DFT results

gas-phase dissociative electron attachment e⁻ + AuMe3 → AuMe2⁻ + CH3 by r2SCAN-D4//ωB97X-D3(BJ) (remark: not checked against measurements) => thermochemical threshold energy at 0 K -0.87 eV
gaseous Si(OH)2, name: dihydroxosilicon by PBE0-D3(BJ)//ωB97X-D3(BJ) (remark: not checked against measurements) => vertical ionization energy 9.58 eV, adiabatic ionization energy 8.94 eV
gaseous HNO, name: nitroxyl by ωB97M-V without VV10//ωB97X-D3(BJ) => dipole moment 1.68 D
a free-standing (001) film of 6 cation layers cut from monoclinic (P21/c) HfO2, 2×1 cell, bare, doped with 1 Al for Hf and 1 interstitial H per 53 Å² cell, dopants in the outermost cation layer by one-shot HSE06 on r2SCAN+rVV10 orbitals and geometries (remark: not checked against measurements) => solution energy (taking up corundum and H2O and giving off monoclinic HfO2) -1.375 eV per Al